{"compound": "amorphous Ga2O3 (a-Ga2O3)", "system": "Ga atom (bonded to 4 O; 3.60 Å from the defect) at an O vacancy (charge 0; the missing O was bonded to 3 Ga; nearest metals Ga at 1.6 Å, Ga at 1.8 Å, Ga at 2.1 Å, Ga at 3.1 Å and Ga at 3.3 Å)", "method": "r²SCAN", "remark": "such values missed their lab check; a learned potential made the glass", "⁷¹Ga C_Q [MHz]": 21.2, "quadrupolar asymmetry": 0.82}
{"compound": "(Sc, W) co-doped monoclinic ZrO2 (P21/c) with 6.25% Sc and 3.12% W on the cation sites", "system": "cell and ions relaxed to zero stress, single Zr29Sc2WO64 SQS cell", "method": "r²SCAN+rVV10", "ε_r^S (static, mean)": 20.2, "ε_min^S (static, smallest principal value)": 16.3, "intermediate principal static κ at fixed strain": 21.2, "largest principal static dielectric constant at fixed strain": 23.1}